Formula & System & Functional & Remark & ¹⁷O a_iso [MHz] & Smallest-magnitude principal value of the ¹⁷O hyperfine tensor [MHz] & Principal ¹⁷O hyperfine coupling constant of intermediate magnitude [MHz] & Largest-magnitude principal value of the ¹⁷O hyperfine tensor [MHz] \\
\hline
amorphous Ga-Zn oxide (Ga:Zn = 1:2) & O atom (neighbours Ga at 1.83 Å (which has 3 O), Ga at 1.91 Å (5 O), Zn at 1.98 Å (4 O); 2.83 Å from the defect) at an O vacancy (charge +1; the missing O was bonded to 3 Ga and 1 Zn; nearest metals Ga at 1.7 Å, Ga at 1.9 Å, Ga at 2.3 Å, Zn at 2.4 Å and Ga at 3.1 Å) & LAK on r2SCAN geometries & not checked against measurements; a learned potential made the glass; this form is never the stable one in HSE06 & -48.1 & -38.1 & -38.6 & -67.7 \\
amorphous Ga-Zn oxide (Ga:Zn = 5:1) & O atom (neighbours Ga at 1.86 Å (which has 4 O), Ga at 1.93 Å (3 O), Ga at 1.94 Å (5 O); 2.71 Å from the defect) at an O vacancy holding one H (charge 0; as H on metal; the missing O was bonded to 2 Ga and 1 Zn; nearest metals Ga at 1.6 Å, Zn at 2.1 Å, Ga at 2.8 Å, Ga at 3.1 Å and Ga at 3.2 Å) & HSE06 on r2SCAN geometries & not checked against measurements; a learned potential made the glass; this form is never the stable one in HSE06 & -109 & -96.0 & -97.0 & -134 \\
a-InGaZnO₄ & O atom (neighbours Ga at 1.83 Å (which has 3 O), Ga at 1.87 Å (4 O), Zn at 2.12 Å (4 O); 2.51 Å from the defect) at an O vacancy holding one H (charge 0; as H on metal; the missing O was bonded to 1 In, 1 Ga and 2 Zn; nearest metals Zn at 2.0 Å, Zn at 2.0 Å, Ga at 2.5 Å, In at 2.6 Å and Ga at 3.3 Å) & HSE06 on r2SCAN geometries & not checked against measurements; a learned potential made the glass; this form is never the stable one in HSE06 & -60.3 & -43.6 & -44.3 & -93.1 \\
amorphous In-Ga-Zn oxide (In:Ga:Zn = 3:1:1) & O atom (neighbours Ga at 1.85 Å (which has 5 O), Zn at 2.06 Å (5 O), In at 2.11 Å (4 O), In at 2.20 Å (6 O); 3.53 Å from the defect) at an O vacancy holding one H (charge 0; as H on metal; the missing O was bonded to 3 In; nearest metals In at 2.0 Å, In at 2.1 Å, In at 2.1 Å, Ga at 3.5 Å and In at 3.8 Å) & r²SCAN & not checked against measurements; a learned potential made the glass; it may ionize in a larger cell; this form is never the stable one in HSE06 & -101 & -87.0 & -88.0 & -129 \\
amorphous Ga-Zn mixed oxide with a molar Ga-to-Zn ratio of 2:1 & O atom (neighbours Ga at 1.84 Å (which has 4 O), Ga at 1.87 Å (4 O), Zn at 1.99 Å (3 O); 3.4 Å from the defect) at an O vacancy (charge +1; the missing O was bonded to 2 Ga and 2 Zn; nearest metals Zn at 1.8 Å, Zn at 1.8 Å, Ga at 2.1 Å, Ga at 2.4 Å and Ga at 3.5 Å) & LAK on r2SCAN geometries & not checked against measurements; a learned potential made the glass; this form is never the stable one in HSE06 & -47.8 & -40.4 & -40.7 & -62.2 \\
amorphous InGaZnO_x (In/Ga/Zn molar ratio 2/1/2) & O atom (neighbours Zn at 1.98 Å (which has 4 O), In at 2.11 Å (6 O), In at 2.14 Å (3 O); 3.4 Å from the defect) at an O vacancy holding one H (charge 0; as H on metal; the missing O was bonded to 2 In and 1 Ga; nearest metals Ga at 1.6 Å, In at 1.7 Å, Ga at 3.3 Å, In at 3.4 Å and Zn at 3.5 Å) & r²SCAN & not checked against measurements; a learned potential made the glass; it may ionize in a larger cell; this form is never the stable one in HSE06 & -39.1 & -26.4 & -27.0 & -63.9 \\
amorphous In-Ga mixed oxide with a molar In-to-Ga ratio of 1:2 & O atom (neighbours Ga at 1.86 Å (which has 3 O), Ga at 1.86 Å (5 O), In at 2.17 Å (5 O); 2.96 Å from the defect) at an O vacancy with one H 2.5 Å away (charge 0; as H on metal; the missing O was bonded to 1 In and 3 Ga; the metals nearest to the vacant site are Ga at 1.8 Å, Ga at 2.0 Å, Ga at 2.3 Å, In at 2.6 Å and Ga at 3.2 Å) & LAK on r2SCAN geometries & not checked against measurements; a learned potential made the glass; this form is never the stable one in HSE06 & -41.1 & -33.8 & -34.0 & -55.5 \\
amorphous In-Ga-Zn oxide (In:Ga:Zn = 4:2:3) & O atom (neighbours Zn at 2.00 Å (which has 3 O), Zn at 2.10 Å (4 O), In at 2.12 Å (3 O), In at 2.21 Å (6 O); 2.72 Å from the defect) at an O vacancy holding one H (charge 0; as H on metal; the missing O was bonded to 2 In and 2 Zn; nearest metals In at 1.9 Å, Zn at 2.2 Å, In at 2.3 Å, Zn at 2.3 Å and In at 3.3 Å) & HSE06 on r2SCAN geometries & not checked against measurements; a learned potential made the glass; this form is never the stable one in HSE06 & -35.0 & -27.1 & -27.3 & -50.6 \\